crystal & space group & system & theory & remark & result \\
\hline
4H-SnSe2 & - & freestanding sheet, 5-layer stack & HSE06@PBE & doubtful & ionization potential 6.19 eV \\
Y2Pd2Pb intermetallic & P4/mbm, #127 & (100)-oriented surface, 7.7 Å thick film & rev-vdW-DF2 & - & calculated band gap 0.00 eV \\
gallium aluminum phosphide Ga2AlP3 & Imm2, #44 & (100)-oriented surface, 3.9 Å thick film & SCAN & - & ionization potential 6.01 eV \\
Ni3Cu intermetallic & I4/mmm, #139 & (100)-oriented surface, 7.1 Å thick film & PET-OMat-S (machine-learned potential) & - & surface energy 2.23 J/m2 \\
RuCuAl4 intermetallic & R-3m, #166 & neutral Ru vacancy, 24-atom supercell & GGA-PBEsol & - & mean outward shift of the defect site's first shell of neighbours 0.013 Å; largest shift of a host atom 0.028 Å \\
lithium silver chloride Li2AgCl3 & Immm, #71 & (010)-oriented surface, 5.2 Å thick film & GGA-PBE & - & ionization potential 5.78 eV \\
hafnium titanium nitride Hf2Ti5N7 & C2/m, #12 & - & GFN1-xTB (tight binding) & - & shear modulus (Hill average) 111.7 GPa; Young's modulus (Hill average) 286.0 GPa; Poisson's ratio (Hill average) 0.281 \\
beta-NiH & - & (110)-oriented surface, 10.5 Å thick film & revPBE & - & work function 3.98 eV \\
hafnium manganese arsenide Hf5MnAs4 & C2/m, #12 & - & SevenNet-l3i5 (machine-learned potential) & - & shear modulus (Hill average) 47.02 GPa; Young's modulus (Hill average) 125.4 GPa; highest zone-centre vibration of the computed cell 259.9 cm⁻¹; Poisson's ratio (Hill average) 0.334; longitudinal speed of sound in a polycrystal 4.083 km/s; transverse speed of sound in a polycrystal 2.041 km/s \\
Zr4Co7Ge6 & Im-3m & Hf substituting for Zr, 1 in 8 & rev-vdW-DF2 & doubtful: it includes the strain energy of another functional's geometry & substitution energy 0.13 eV \\
γ-Y2Si2O7 & - & (010)-oriented surface, 5.4 Å thick film & r²SCAN & - & electron affinity 2.11 eV \\
Ge3Si3N8 & P-6 & Al substituting for Ge, 1 in 6 & GGA-PBEsol & doubtful: the moment doesn't fit the electron count, so bands are partly filled on this k-mesh & calculated widest gap near the Fermi level 3.182 eV; calculated gap between filled and empty levels 0.000 eV \\
HgGeSb2 & R3m & (11-20) surface, 6.7 Å film & r²SCAN & doubtful & work function 4.69 eV \\
TiMo3N2 & Imm2 & (010) surface, 6.3 Å film & GGA-PBEsol & - & surface energy 2.21 J/m2 \\
MgCdIn4O8 & F-43m & - & PBEsol+D3(BJ) & - & volume 13.2 Å³/atom \\
vanadium chloride V2Cl & C222, #21 & (001)-oriented surface, 5.7 Å thick film & GGA-PBE & - & work function 4.61 eV \\
zirconium tin selenide ZrSnSe4 & P-3m1, #164 & neutral Se vacancy (next to 3 Sn), 24-atom supercell & HSEsol & - & calculated widest gap near the Fermi level 0.568 eV; calculated gap between filled and empty levels 0.568 eV \\
AgAl intermetallic & P-6m2, #187 & (11-20)-oriented surface, 7.4 Å thick film & GGA-PBEsol & doubtful: it includes the strain energy of another functional's geometry & surface energy 1.02 J/m2 \\
Ta2Nb4AsP5 & Cm, #8 & neutral Nb vacancy (site 4 of 4), 36-atom host supercell, chemical potentials taken from the elemental phases & GGA-PBEsol & doubtful & formation energy 4.19 eV \\
wurtzite MgO & - & In at the Mg position, 1/18 substitution & TPSS & doubtful: it includes the strain energy of another functional's geometry & substitution energy 4.08 eV \\
NaAlAsI & Fmmm, #69 & (110)-oriented surface, 5.9 Å thick film & GGA-PBE & - & ionization potential 4.43 eV \\
rock-salt GeC & Fm-3m & - & DFT-LDA & doubtful: it includes the strain energy of another functional's geometry & formation energy 1.18 eV/atom \\
GeSiCSn & R3m & (11-20) surface, 5.7 Å film & GGA-PBEsol & - & density of states within about 0.2 eV of the Fermi level 0.474 states/eV per atom \\
nickel hafnium titanium oxide Ni2HfTiO6 & R3, #146 & - & CHGNet 0.3.0 (machine-learned potential) & - & bulk modulus 138 GPa \\